crystal & space group & system & functional & remark & result \\
\hline
clean (111) surface of aluminum & - & surface Al atom (bonded to H and 7 Al; 0.1 Å below the adsorbate-free surface's top heavy atom) beside the adsorbed product of the step Et* → CH2=CH2* + H* (earlier: Et is adsorbed alone), θ = 0.91 nm⁻² & r2SCAN+rVV10 & the product may have lower forms & r(Al-H) 1.81 angstrom; shortest Al-Al bond distance 2.73 angstrom; upper end of the Al–Al bond-length range 2.82 angstrom \\
P63mc phase of InN incorporating 2.0×10²¹ O atoms per cm³ in place of 6.25% of its N atoms & - & neutral dopants in a periodic supercell, undoped r2SCAN lattice parameters, without SOC & LAK on r2SCAN geometries & not checked against measurements & cell volume times rms matrix element of the dopant potential between conduction states separated by 0.55 Å⁻¹ and lying 1.44 eV from the band edge 39 eV Å³ \\
the aqueous cleavage of the Zr-O bond of ZrF3-OZr(OH)3 (a cluster model of ZrO2) by OH⁻ & - & 3 further explicit waters, etchant at 1 mol/L, hydrolysis & ωB97M-V/SMD//B3LYP-D4 & this method missed its lab check; includes the metal's uptake of water; the metal may hold too few waters; forms with a further bridge, which can be much lower, were left out & transition-state electronic energy for Zr–O bond cleavage relative to separated reactants -187.3 kJ/mol \\
cubic Cu & Fm-3m & (111) cleavage through a layer of substitutional Fe on Cu sites, Fe areal density 4.52 nm⁻², i.e. 1 per 4 in-plane primitive cells, uncharged cell, interlayer spacing 2.06 Å at the cut & r2SCAN & not checked against measurements; the guest has several magnetic states, and may not be in the lowest & peak traction change Δσ$_{max}$/σ$_{max}$,0 relative to the pure crystal 0.7 % \\
Al3Sc & Pm-3m & randomly placed P atoms on Al sites, 12.0 per 100 lattice sites, or 16% of the Al sites & PBEsol & - & density of states at the Fermi level 0.40 states/(eV atom) \\
cubic BAs & - & $\mathrm{H_{i}}$, overall spin moment 0 μB when the defect charge is +1, 1 μB when it is 0 & r2SCAN & such values missed their lab check & energy released on relaxing charge state +1 from the equilibrium geometry of charge state 0 to its own 0.16 eV; S$_{HR}$ in charge state +1, from the geometry of charge state 0 5.7; effective phonon energy at charge +1, +1/0 configuration coordinate 29 meV; energy released on relaxing charge state 0 from the equilibrium geometry of charge state +1 to its own 0.21 eV; S$_{HR}$ in charge state 0, from the geometry of charge state +1 6.7; effective phonon energy at charge 0, +1/0 configuration coordinate 31 meV \\
isolated neutral Ta–Hg atom pair & - & lowest state found, positive when the dipole vector (− to +) points toward Hg & scalar-relativistic r2SCAN & - & dipole moment at R = 1 Å -0.60 D; dipole moment at R = 1.1 Å -1.07 D; dipole moment at R = 1.2 Å -1.71 D; dipole moment at R = 1.3 Å -2.38 D; dipole moment at R = 1.4 Å -2.91 D; dipole moment at R = 1.5 Å -3.09 D \\
surface reaction Ta(CH$_{3}$)NCl$_{2}$(ads) + H(ads) → TaNCl$_{2}$(ads) + CH$_{4}$(ads) on N-terminated ε-TaN(10-11) & - & - & harmonic transition-state theory on rev-vdW-DF2 & this method missed its lab check on barriers & log10 of the forward rate coefficient in s⁻¹ per surface site at 200 °C, for unit coverages of the reactants -4.7; log10 of the forward rate coefficient in s⁻¹ per surface site at 300 °C, for unit coverages of the reactants -1.6; log10 of the forward rate coefficient in s⁻¹ per surface site at 400 °C, for unit coverages of the reactants 0.5; log₁₀(k_−1/s⁻¹), reverse step, per site with θ = 1 for each reacting adsorbate, T = 300 °C 1.2 \\
GaAlAs2 (P-4m2) with S on 1.56% of the As sites (3.4×10²⁰ cm⁻³) & - & ordered alloy, periodic array of neutral dopants, at the undoped r2SCAN lattice, no spin-orbit coupling & r2SCAN & not checked against measurements & energy of the Γ valley above the CBM (undoped) 0.074 eV; conduction valley shift (E$_{Γ}$ − E$_{c}$)_doped − (E$_{Γ}$ − E$_{c}$)_undoped -0.024 eV; energy of the conduction valley at 0.94 along Γ→M above the CBM, undoped host 0.304 eV; change on doping of the conduction-band valley energy at 0.94 from Γ to M relative to E$_{C}$ 0.025 eV \\
rock-salt AlN co-doped with 4.17 at.% Be and 4.17 at.% Zr (cation basis) & - & 0 GPa, Al$_{44}$Be$_{2}$Zr$_{2}$N$_{48}$ quasirandom supercell, single configuration & HSE06 on r2SCAN+rVV10 geometries & not checked against measurements & highest occupied level relative to that of the wurtzite phase, aligned at the anions 0.79 eV; CBM relative to wurtzite CBM (aligned at the anions) -0.27 eV \\
interstitial Mn in p-OSG (SiCOH), CH3/Si = 2/3 & - & charge state 0, averaged over cells & DD-PBE0 on r2SCAN geometries & not checked against measurements; the glass is a bond-switching model & diffusion barrier for 10 Å of travel starting at the global-minimum site 2.44 eV \\
Na adatom on freestanding perfect graphene, biaxially stretched by 2% & - & - & HSE06+rVV10 on r2SCAN+rVV10 geometries & the same calculation in r2SCAN+rVV10 missed its lab check; may not be converged & E$_{ads}$ at the most favorable site, referenced to the isolated atom, positive for binding 1.00 eV; energy at the top of the pass-through barrier, relative to the atom far from the sheet 12.66 eV \\